DFT-PBEsol run on Si(110), with one H on each top Si atom, band of the umbrella of CH3 bonded to Si (3 modes per cell) at the reacting site after the step Si-H* + SiMe3(NMe2) → Si-SiMe3* + HNMe2, 1.3 nm² cell (remark: not checked against measurements; the product may have lower forms; rough, from few k-points) finished: infrared intensity (per cell, summed over both in-plane directions) = 33 km/mol
rev-vdW-DF2 run on SiO₂(101) (α-cristobalite, 4.9 single silanols/nm²), band of the symmetric N-C stretch of CH3 bonded to N (mixed with the rock of CH3 bonded to N; 2 modes per cell) at the reacting site before the step O-Hf(C5H5)(NMe2)2* → O-HfH(C5H5)(NMe2)* + MeN=CH2 (earlier: HfCp(NMe2)3 binds at O-H and loses NMe2 as HNMe2), 1.6 nm² cell (remark: not checked against measurements) finished: infrared intensity (per cell, field normal to the surface) = 21 km/mol
DFT-PBEsol run on (0001) face of beta-Si₃N₄ carrying 6.0 NH₂ sites and 6.0 NH sites per nm², band of the rock of CH3 bonded to N (mixed with the rock of CH3 bonded to C; the higher in wavenumber of 2 such; 3 modes per cell) at the reacting site after the step N-H* + Hf(NEtMe)4 → N-Hf(NEtMe)3* + HNEtMe, 1.5 nm² cell (remark: not checked against measurements; the product may have lower forms) finished: infrared intensity (per cell, field normal to the surface) = 4.9 km/mol
rev-vdW-DF2 run on hydroxylated α-Al2O3(0001), with 15.3 bridging OH per nm², band of the twist of SiH2 bonded to Cl and O (mixed with the bend of OH bonded to two Al; one mode per cell) at the reacting site after the step O-H* + SiH2Cl2 → O-SiH2Cl* + HCl, 1.4 nm² cell (remark: not checked against measurements; the product may have lower forms) finished: infrared intensity (per cell, field normal to the surface) = 0.1 km/mol
r2SCAN+rVV10 run on hydroxylated monoclinic HfO₂(-111) with terminal and bridging OH densities of 2.3 and 2.3 nm⁻² respectively, band of the bend of OH bonded to two Hf (the 4th highest in wavenumber of 4 such; one mode per cell) at the reacting site before the step (O)2HfCl2* + H2O → (O)2HfCl(OH)* + HCl (earlier: HfCl4 binds at O-H and loses Cl as HCl, then the grafted group loses Cl as HCl to another O-H), 1.3 nm² cell (remark: not checked against measurements) finished: infrared intensity (per cell, field normal to the surface) = 31 km/mol